Q: What does DFT (r2SCAN) give for tetragonal Ca₂C₃ (calcium carbide) in I4/mmm?
A: The decomposition energy (negative if stable) is 80 meV/atom.

Q: What does r2SCAN+D4 give for triclinic As₄O₄Cl₁₂ in P-1?
A: The decomposition energy (negative if stable) is 10 meV/atom.

Task: estimate the r2SCAN+D4 result for orthorhombic Ag₂Se (silver selenide) in Pbcm.
Answer: decomposition energy (negative if stable) 16 meV/atom

Q: What does DFT (r2SCAN) give for Pt5Cu4Sb in P-1?
A: The decomposition energy (negative if stable) is 2 meV/atom and the density of states at the Fermi level is 0.37 per eV per atom.

Task: estimate the r2SCAN+rVV10 result for triclinic VO(PO₄) in P-1.
Answer: decomposition energy (negative if stable) 21 meV/atom

Q: What does r2SCAN+U give for CaScMoO4 in Pnma?
A: The decomposition energy (negative if stable) is -9 meV/atom.

Q: What does DFT (PBE) give for orthorhombic BaLaDyMgS₅ in Cmc2₁?
A: The decomposition energy (negative if stable) is 18 meV/atom.

Q: What does r2SCAN+D4 give for orthorhombic NbTeSe in Pmmn?
A: The decomposition energy (negative if stable) is 10 meV/atom and the density of states at the Fermi level is 0.59 per eV per atom.

Task: estimate the r2SCAN+U result for CaMnO2 in Pmmn.
Answer: decomposition energy (negative if stable) 19 meV/atom

Q: What does DFT (r2SCAN) give for KPtBi in P213?
A: The decomposition energy (negative if stable) is 20 meV/atom.

Task: estimate the DFT (r2SCAN) result for triclinic Ba₅(O₂)₄(OH)₂ in P1.
Answer: decomposition energy (negative if stable) 15 meV/atom

Q: What does r2SCAN+rVV10 give for monoclinic NbIBr₃ in C2?
A: The decomposition energy (negative if stable) is 29 meV/atom.

Task: estimate the DFT (r2SCAN) result for rhombohedral LiLuO₂ (lithium lutetium oxide) in R-3m.
Answer: decomposition energy (negative if stable) 76 meV/atom

Task: estimate the r2SCAN+U result for rhombohedral MnRhO₃ (manganese rhodium oxide) in R3.
Answer: decomposition energy (negative if stable) 18 meV/atom

Q: What does r2SCAN+rVV10 give for monoclinic YH₂Cl in P2₁/m?
A: The decomposition energy (negative if stable) is 57 meV/atom.

Q: What does DFT (r2SCAN) give for hexagonal AuCrS₂ (gold chromium sulfide) in P6₃/mmc?
A: The decomposition energy (negative if stable) is -61 meV/atom.

Task: estimate the hybrid DFT (HSE06) result for tetragonal Pb₂Bi₂O₄Te in I4/mmm.
Answer: decomposition energy (negative if stable) 35 meV/atom

Task: estimate the r2SCAN+U result for orthorhombic VO₂ (vanadium oxide) in Pca2₁.
Answer: decomposition energy (negative if stable) -15 meV/atom

Task: estimate the r2SCAN+rVV10 result for monoclinic Tl₂PdBr₅Cl in Cm.
Answer: decomposition energy (negative if stable) 24 meV/atom and E_coh 2.65 eV per atom

Task: estimate the r2SCAN+rVV10 result for Cs2Ag2SnTe4 in Ibam.
Answer: decomposition energy (negative if stable) -7 meV/atom

Task: estimate the r2SCAN+rVV10 result for tetragonal RbAuF₄ (rubidium gold fluoride) in I4/mcm.
Answer: decomposition energy (negative if stable) 11 meV/atom

Task: estimate the r2SCAN+rVV10 result for Ag3CuF6 in R-3.
Answer: decomposition energy (negative if stable) -12 meV/atom

Q: What does DFT (r2SCAN) give for tetragonal Th₃PaO₈ (thorium protactinium oxide) in P4/mmm?
A: The decomposition energy (negative if stable) is 10 meV/atom and the density of states at the Fermi level is 0.12 per eV per atom.

Task: estimate the DFT (r2SCAN) result for orthorhombic Th(PO₄)F in Pnma.
Answer: decomposition energy (negative if stable) -38 meV/atom